DFT results

SiH₂(SiH₃)-Br in water, before any attack on the bond shown by the dash
functional: ωB97M-V/SMD//B3LYP-D4
Si-Br Wiberg bond order (bond to the leaving group): 0.89
intrinsic atomic orbital charge on the central Si: 0.54 e
intrinsic atomic orbital charge on the leaving Br: -0.33 e
HOMO energy: -9.959 eV
LUMO energy (may be a diffuse state): 0.653 eV

intermediate in the aqueous cleavage of the Si-Br bond of Si(SiH3)3-Br (a cluster model of silicon after a halogen's etch) by NH3, 3 further explicit waters, etchant at 1 mol/L, associative path; at this point: adduct
functional: ωB97M-V/SMD//B3LYP-D4
Si-Br Wiberg bond order (bond to the leaving group): 0.20
intrinsic atomic orbital charge on the central Si: 0.27 e
intrinsic atomic orbital charge on the leaving Br: -0.68 e
Si-N Wiberg bond order (new bond): 0.56

intermediate in the aqueous cleavage of the Si-Br bond of Si(SiH3)3-Br (a cluster model of silicon after a halogen's etch) by H3PO4, 3 further explicit waters, etchant at 1 mol/L, associative path; at this point: adduct
functional: ωB97M-V/SMD//B3LYP-D4
Si-Br Wiberg bond order (bond to the leaving group): 0.21
intrinsic atomic orbital charge on the central Si: 0.38 e
intrinsic atomic orbital charge on the leaving Br: -0.71 e
Si-O Wiberg bond order (new bond): 0.51

first transition state in the aqueous cleavage of the Si-Br bond of SiH(SiH3)2-Br (a cluster model of silicon after a halogen's etch) by HF2⁻, 3 further explicit waters, etchant at 1 mol/L, associative path; at this point: Si-F forms and H transfer
functional: ωB97M-V/SMD//B3LYP-D4
Si-Br Wiberg bond order (bond to the leaving group): 0.73
intrinsic atomic orbital charge on the central Si: 0.39 e
intrinsic atomic orbital charge on the leaving Br: -0.44 e
Si-F Wiberg bond order (forming bond): 0.12

the intermediate in the aqueous cleavage of the Si-Br bond of Si(SiH3)3-Br (a cluster model of silicon after a halogen's etch) by HF, 2 further explicit waters, etchant at 1 mol/L, associative path; at this point: adduct
functional: ωB97M-V/SMD//B3LYP-D4
Si-Br Wiberg bond order (bond to the leaving group): 0.27
intrinsic atomic orbital charge on the central Si: 0.42 e
intrinsic atomic orbital charge on the leaving Br: -0.69 e
Si-F Wiberg bond order (new bond): 0.44

the intermediate in the aqueous cleavage of the Si-Br bond of Si(SiH3)3-Br (a cluster model of silicon after a halogen's etch) by water (helped by F⁻), 3 further explicit waters, etchant at 1 mol/L, associative path; at this point: adduct
functional: ωB97M-V/SMD//B3LYP-D4
Si-Br Wiberg bond order (bond to the leaving group): 0.23
intrinsic atomic orbital charge on the central Si: 0.36 e
intrinsic atomic orbital charge on the leaving Br: -0.70 e
Si-O Wiberg bond order (new bond): 0.51

intermediate in the aqueous cleavage of the Si-Br bond of SiH3-Br by water (helped by HF), 3 further explicit waters, etchant at 1 mol/L, associative path; at this point: adduct
functional: ωB97M-V/SMD//B3LYP-D4
Si-Br Wiberg bond order (bond to the leaving group): 0.41
intrinsic atomic orbital charge on the central Si: 0.86 e
intrinsic atomic orbital charge on the leaving Br: -0.65 e
Si-O Wiberg bond order (new bond): 0.44